DFT results

Formula	Symmetry	System	measured	Theory	Remark	Result
Na2TlNbO4	I-42m	-1% biaxial strain in the (001) plane	-	DFT-LDA	-	volume 15.5 Å3/atom
ScHgZnAl	F-43m, no. 216	on the lattice of ScAgZnAl	-	GGA-PBEsol	without LO-TO splitting	highest phonon wavenumber at q = 0 (without LO–TO splitting) 234 cm⁻¹
Pb3CdTe4	Pmmm, no. 47	+2% biaxial strain in the (001) plane	-	r²SCAN	-	lowest optical phonon frequency at Γ (imaginary shown as negative) -56.73 cm⁻¹
gallium phosphide	P42/mnm, no. 136	-	GaP (F-43m): longitudinal speed of sound = 6.32 km/s (298 K), transverse speed of sound = 3.75 km/s; GaP (sphalerite, F-43m): Debye temperature = 446 K	GGA-PBEsol	-	longitudinal acoustic velocity (polycrystalline average) 5.601 km/s; transverse elastic wave velocity in the polycrystal 2.956 km/s; Debye temperature from elastic constants 355.4 K